Calculated properties

crystal  symmetry  system  method  remark  surface energy [J/m2]
Al5P4As  Cm  (010) surface plane, 5.8 Å film  HSE  -  1.01
Mg3Y3PtPd2  P-62m  (10-10) surface, 19.0 Å film  r2SCAN+SOC  doubtful: it includes the strain energy of another functional's geometry  1.22
BaAgBiS3  P21/m  (010) surface, 8.2 Å film  PET-OMAD-S+D3(BJ) (machine-learned potential)  -  0.87
K2TeBr4I2  C2/m  (001) surface, 12.9 Å film  vdW-DF-cx  doubtful: it includes the strain energy of another functional's geometry  0.15